formula & space group & system & method & remark & surface energy [J/m2] & experiment \\
\hline
AlGaP$_{2}$(100) slab & No. 115 & 5.8 Å slab & GGA-PBEsol & doubtful: it includes the strain energy of another functional's geometry & 1.03 & - \\
rhodium ditelluride(100) slab & No. 58 & 10.8 Å slab & PET-OMAD-S (machine-learned potential) & - & 0.97 & - \\
W$_{3}$Ta$_{2}$(010) slab & No. 69 & 9.1 Å slab & EAM (force field) & - & 2.30 & - \\
lutetium tantalate(001) slab & No. 13 & 10.5 Å slab & MACE-MPA-0 (machine-learned potential) & - & 1.29 & - \\
Al$_{2}$BaSi$_{2}$(010) slab & No. 62 & 6.4 Å slab & PET-OMAD-S (machine-learned potential) & - & 0.85 & - \\
face-centered cubic ruthenium(111) slab & - & 8.7 Å slab & GGA-PBEsol & - & 2.82 & - \\
anatase-type zirconia(110) slab & - & 4.2 Å slab & revPBE & doubtful: it includes the strain energy of another functional's geometry & 1.63 & ZrO2 (monoclinic, P21/c): mean surface energy = 1.9 J/m² (surface enthalpy, derived from experimental data) \\
Al$_{3}$BAs$_{4}$(11$\bar{2}$0) slab & No. 160 & 3.8 Å slab & GGA-PBE & doubtful: it includes the strain energy of another functional's geometry & 0.48 & - \\